Compound	Symmetry	Functional	p-type doping limit above the G0W0 VBM [eV]	n-type dopability limit EC − EF (EC from one-shot GW) [eV]
Ba2Ti11O24	P1	r²SCAN for the defects, against the other code's G0W0 band edges	2.66	0.22
Sn₇TiO₁₆	Pmmm	r²SCAN+rVV10 for the defects, against the other code's G0W0 band edges	1.20	-1.24
AlInS₃	P6₁	r²SCAN for the defects, against the other code's G0W0 band edges	1.45	0.06
zircon-type YAsO4	I41/amd	r²SCAN for the defects, against the other code's G0W0 band edges	1.88	0.91
kyawthuite (BiSbO₄)	-	r²SCAN for the defects, against the other code's G0W0 band edges	1.53	0.14
4H-SiC	P63mc	r²SCAN for the defects, against the other code's G0W0 band edges	-0.32	-1.29
scheelite WSrO₄	I4₁/a	r²SCAN for the defects, against the other code's G0W0 band edges	1.82	1.00
ordered Ga₀.₂₅Al₁.₇₅O₃	R3̄	r²SCAN for the defects, against the other code's G0W0 band edges	1.98	2.51